DFT results

## threefold-coordinated Si atom (O_3≡Si•) near the interface of SiO2 on Si(001) (model 2), 2.6 Å into the amorphous SiO2 from interface 1, total charge +1, reaction: Si-H → bare Si + H on a nearby anion
r²SCAN + harmonic transition-state theory results
remark: one path at one site in one model; the products have a lower arrangement; only H's modes are counted, with one too many at the saddle; no tunnelling; the same calculation in HSE06 missed its lab check
kinetic isotope effect on the reverse rate, hydrogen over deuterium (at 125 °C): 2.4
kinetic isotope effect on the reverse rate, hydrogen over deuterium (at 400 °C): 1.5

## SiO2/Si0.75Ge0.25(110) interface with the Si0.75Ge0.25 strained to Si, Si dangling bond (backed by three Si, a centre of the Pb family) near the interface, 0.9 Å into the Si0.75Ge0.25 from interface 1, total charge 0, reaction: Si• + H2S → Si-SH + H
r²SCAN + harmonic transition-state theory results
remark: one path at one site in one model; the bonds that change differ from those named; the released atom ends up bonded, not free; the products have a lower arrangement; only H's modes are counted, with one too many at the saddle; no tunnelling; not checked against measurements
kinetic isotope effect on the reverse rate, hydrogen over deuterium (at 125 °C): 1.9
kinetic isotope effect on the reverse rate, hydrogen over deuterium (at 400 °C): 1.3

## SiO2/Si0.5Ge0.5(001) interface with the Si0.5Ge0.5 strained to Si, Si dangling bond (backed by two Si and one Ge, a centre of the Pb family) near the interface, 0.9 Å into the Si0.5Ge0.5 from interface 1, total charge 0, reaction: Si-H + H2O → Si-OH + H2
r²SCAN + harmonic transition-state theory results
remark: one path at one site in one model; only H's modes are counted; no tunnelling; not checked against measurements
kinetic isotope effect on the reverse rate, hydrogen over deuterium (at 125 °C): 2.2
kinetic isotope effect on the reverse rate, hydrogen over deuterium (at 400 °C): 2.1

## regular Ga-O bond near the interface of Al2SiO5 on GaN(0001), 0.1 Å into the amorphous Al2SiO5 from interface 1, the Ga face, (0001), of GaN against Al2SiO5, total charge 0, reaction: Ga-O + H2 → Ga-H + H-O
r²SCAN + harmonic transition-state theory results
remark: one path at one site in one model; the products have a lower arrangement; only H's modes are counted, with one too many at the saddle; no tunnelling; not checked against measurements
kinetic isotope effect on the reverse rate, hydrogen over deuterium (at 125 °C): 1.3
kinetic isotope effect on the reverse rate, hydrogen over deuterium (at 400 °C): 1.1

## an O vacancy near the interface of HfO2 on GaN(0001), 0.8 Å into the amorphous HfO2 from interface 1, the Ga face, (0001), of GaN against HfO2, total charge +2, reaction: H in the O vacancy + H on a nearby anion → the vacancy + H2
r²SCAN + harmonic transition-state theory results
remark: one path at one site in one model; may include a change elsewhere in the stack; only H's modes are counted; no tunnelling; not checked against measurements
kinetic isotope effect on the reverse rate, hydrogen over deuterium (at 125 °C): 1.9
kinetic isotope effect on the reverse rate, hydrogen over deuterium (at 400 °C): 1.8

## O vacancy near the interface between amorphous Al2O3 and monolayer MoS2, Al2O3 on top, 6.2 Å into the amorphous Al2O3 from interface 1, total charge 0, reaction: the O vacancy + H2 → 2 H on its cations
r²SCAN+rVV10 + harmonic transition-state theory results
remark: one path at one site in one model; may include a change elsewhere in the stack; the H2 is bound to the site; more than one step, with one saddle converged; only H's modes are counted; no tunnelling; not checked against measurements
kinetic isotope effect on the reverse rate, hydrogen over deuterium (at 125 °C): 1.4
kinetic isotope effect on the reverse rate, hydrogen over deuterium (at 400 °C): 1.4